Simulation summary

Q: What does r2SCAN+rVV10 shifted to the HSE06 gap give for C5H9NO2 (P2_12_12_1, #19)?
A: The long-wavelength index of refraction is 1.61, the electronic part of the relative permittivity (εel) is 2.58, the index of refraction at 589 nm is 1.62, the optical anisotropy Δn in the long-wavelength limit is 0.068, the birefringence Δn at 589 nm is 0.072 and the νd is 69.

Q: What does r2SCAN shifted to the HSE06 gap give for PrZn2PN4 (I-42m, #121)?
A: The long-wavelength index of refraction is 2.41, the electronic part of the relative permittivity (εel) is 5.79, the index of refraction at 589 nm is 2.50, the optical anisotropy Δn in the long-wavelength limit is 0.104, the birefringence Δn at 589 nm is 0.117 and the νd is 21.

Q: What does r2SCAN+U+rVV10 shifted to the HSE06 gap give for Be2CoBr6 (C2/c)?
A: The long-wavelength index of refraction is 1.84, the electronic part of the relative permittivity (εel) is 3.39, the index of refraction at 589 nm is 1.88, the optical anisotropy Δn in the long-wavelength limit is 0.016, the birefringence Δn at 589 nm is 0.017 and the νd is 31.

Q: What does r2SCAN+U shifted to the HSE06 gap give for Ba2YMn2F11 (P32)?
A: The long-wavelength index of refraction is 1.53, the electronic part of the relative permittivity (εel) is 2.35, the index of refraction at 589 nm is 1.54, the optical anisotropy Δn in the long-wavelength limit is 0.000, the birefringence Δn at 589 nm is 0.000 and the νd is 80.

Q: What does r2SCAN+rVV10 shifted to the HSE06 gap give for TlCaTmBr6 (P-31c, #163)?
A: The long-wavelength index of refraction is 1.86, the electronic part of the relative permittivity (εel) is 3.48, the index of refraction at 589 nm is 1.91, the optical anisotropy Δn in the long-wavelength limit is 0.006, the birefringence Δn at 589 nm is 0.006 and the νd is 25.

Q: What does r2SCAN+rVV10 shifted to the HSE06 gap give for ZrS2Br2 (P-1)?
A: The long-wavelength index of refraction is 2.30, the electronic part of the relative permittivity (εel) is 5.27, the index of refraction at 589 nm is 2.44, the optical anisotropy Δn in the long-wavelength limit is 0.080, the birefringence Δn at 589 nm is 0.110 and the direct-transition absorption onset at α = 1 × 10⁴ cm⁻¹ is 2.36 eV.

Q: What does r2SCAN shifted to the HSE06 gap give for SrAg2PdF6 (P2_1/c, #14)?
A: The long-wavelength index of refraction is 1.76, the electronic part of the relative permittivity (εel) is 3.10, the index of refraction at 589 nm is 1.82, the optical anisotropy Δn in the long-wavelength limit is 0.113, the birefringence Δn at 589 nm is 0.165 and the νd is 14.

Q: What does r2SCAN shifted to the HSE06 gap + SOC give for ThPo2 (P-3m1, #164)?
A: The long-wavelength index of refraction is 3.21, the electronic part of the relative permittivity (εel) is 10.3, the index of refraction at 589 nm is 3.16, the optical anisotropy Δn in the long-wavelength limit is 0.479, the birefringence Δn at 589 nm is 0.139 and the direct-transition absorption onset at α = 1 × 10⁴ cm⁻¹ is 1.24 eV.

Task: estimate the r2SCAN shifted to the HSE06 gap result for KCrAlH6 (P-6m2, #187).
Answer: long-wavelength index of refraction 2.78, electronic part of the relative permittivity (εel) 7.71, index of refraction at 589 nm 1.95, optical anisotropy Δn in the long-wavelength limit 1.299, birefringence Δn at 589 nm 0.211 and direct-transition absorption onset at α = 1 × 10⁴ cm⁻¹ 1.26 eV

Task: estimate the r2SCAN shifted to the HSE06 gap result for Rb3PuF6 (C2, #5).
Answer: long-wavelength index of refraction 1.44, electronic part of the relative permittivity (εel) 2.08, index of refraction at 589 nm 1.45, optical anisotropy Δn in the long-wavelength limit 0.009, birefringence Δn at 589 nm 0.010 and νd 69

Q: What does r2SCAN shifted to the HSE06 gap give for La2HfVN5 (Cmc2_1, #36)?
A: The long-wavelength index of refraction is 2.82, the electronic part of the relative permittivity (εel) is 7.98, the index of refraction at 589 nm is 3.12, the optical anisotropy Δn in the long-wavelength limit is 0.171, the birefringence Δn at 589 nm is 0.276 and the direct-transition absorption onset at α = 1 × 10⁴ cm⁻¹ is 2.23 eV.

Q: What does r2SCAN shifted to the HSE06 gap give for Bi3ZrNbO9 (P21)?
A: The long-wavelength index of refraction is 2.29, the electronic part of the relative permittivity (εel) is 5.26, the index of refraction at 589 nm is 2.37, the optical anisotropy Δn in the long-wavelength limit is 0.042, the birefringence Δn at 589 nm is 0.049 and the νd is 24.

Q: What does r2SCAN shifted to the HSE06 gap give for K4In2Si8O21 (P2_1/c, #14)?
A: The long-wavelength index of refraction is 1.56, the electronic part of the relative permittivity (εel) is 2.43, the index of refraction at 589 nm is 1.57, the optical anisotropy Δn in the long-wavelength limit is 0.013, the birefringence Δn at 589 nm is 0.015 and the νd is 68.

Q: What does r2SCAN shifted to the HSE06 gap give for CsBaRhO3 (C2/m)?
A: The long-wavelength index of refraction is 2.17, the electronic part of the relative permittivity (εel) is 4.69, the index of refraction at 589 nm is 2.33, the optical anisotropy Δn in the long-wavelength limit is 0.359, the birefringence Δn at 589 nm is 0.470 and the direct-transition absorption onset at α = 1 × 10⁴ cm⁻¹ is 2.68 eV.

Q: What does r2SCAN+rVV10 shifted to the HSE06 gap give for TlPuTe2 (R-3m)?
A: The long-wavelength index of refraction is 2.83, the electronic part of the relative permittivity (εel) is 8.03, the index of refraction at 589 nm is 3.39, the optical anisotropy Δn in the long-wavelength limit is 0.144, the birefringence Δn at 589 nm is 0.485 and the direct-transition absorption onset at α = 1 × 10⁴ cm⁻¹ is 2.06 eV.

Task: estimate the r2SCAN+U shifted to the HSE06 gap result for Na5UO5 (C2/m).
Answer: long-wavelength index of refraction 1.74, electronic part of the relative permittivity (εel) 3.04, index of refraction at 589 nm 1.78, optical anisotropy Δn in the long-wavelength limit 0.045, birefringence Δn at 589 nm 0.045 and νd 29

Task: estimate the r2SCAN+rVV10 shifted to the HSE06 gap result for C8H10N4O5 (P-1, #2).
Answer: long-wavelength index of refraction 1.71, electronic part of the relative permittivity (εel) 2.92, index of refraction at 589 nm 1.74, optical anisotropy Δn in the long-wavelength limit 0.303, birefringence Δn at 589 nm 0.330 and νd 29

Q: What does r2SCAN shifted to the HSE06 gap + SOC give for RbBiMgTe3 (P21/m)?
A: The long-wavelength index of refraction is 3.04, the electronic part of the relative permittivity (εel) is 9.27, the index of refraction at 589 nm is 3.19, the optical anisotropy Δn in the long-wavelength limit is 0.537, the birefringence Δn at 589 nm is 0.774 and the direct-transition absorption onset at α = 1 × 10⁴ cm⁻¹ is 1.37 eV.

Task: estimate the r2SCAN shifted to the HSE06 gap result for Rb3Na2NpO6 (C2/m, #12).
Answer: long-wavelength index of refraction 1.84, electronic part of the relative permittivity (εel) 3.38, index of refraction at 589 nm 1.89, optical anisotropy Δn in the long-wavelength limit 0.011, birefringence Δn at 589 nm 0.011 and νd 23

Q: What does r2SCAN+rVV10 shifted to the HSE06 gap give for RbPbPrBr6 (P-31c, #163)?
A: The long-wavelength index of refraction is 1.86, the electronic part of the relative permittivity (εel) is 3.44, the index of refraction at 589 nm is 1.91, the optical anisotropy Δn in the long-wavelength limit is 0.037, the birefringence Δn at 589 nm is 0.045 and the νd is 21.

Experimentally, CuI (F-43m) has a refractive index of 2.346 (at 589 nm, 298 K) and an electronic permittivity of 5.5 (optical dielectric constant).
Q: What does r2SCAN+rVV10 shifted to the HSE06 gap give for CuI (P3m1, #156)?
A: The long-wavelength index of refraction is 2.32, the electronic part of the relative permittivity (εel) is 5.40, the index of refraction at 589 nm is 2.43, the optical anisotropy Δn in the long-wavelength limit is 0.072, the birefringence Δn at 589 nm is 0.084 and the νd is 16.

Q: What does r2SCAN shifted to the HSE06 gap give for EuYCuSeS2 (Cmcm, #63)?
A: The long-wavelength index of refraction is 2.61, the electronic part of the relative permittivity (εel) is 6.82, the index of refraction at 589 nm is 2.46, the optical anisotropy Δn in the long-wavelength limit is 0.151, the birefringence Δn at 589 nm is 0.051 and the direct-transition absorption onset at α = 1 × 10⁴ cm⁻¹ is 1.51 eV.

Q: What does r2SCAN+rVV10 shifted to the HSE06 gap give for Cs2TcI2Br4 (I4/mmm, #139)?
A: The long-wavelength index of refraction is 2.14, the electronic part of the relative permittivity (εel) is 4.58, the index of refraction at 589 nm is 2.38, the optical anisotropy Δn in the long-wavelength limit is 0.143, the birefringence Δn at 589 nm is 0.258 and the direct-transition absorption onset at α = 1 × 10⁴ cm⁻¹ is 2.50 eV.

Task: estimate the r2SCAN+rVV10 shifted to the HSE06 gap result for Tl4HoTm3S8 (R-3m, #166).
Answer: long-wavelength index of refraction 2.59, electronic part of the relative permittivity (εel) 6.71, index of refraction at 589 nm 2.76, optical anisotropy Δn in the long-wavelength limit 0.095, birefringence Δn at 589 nm 0.118 and direct-transition absorption onset at α = 1 × 10⁴ cm⁻¹ 3.33 eV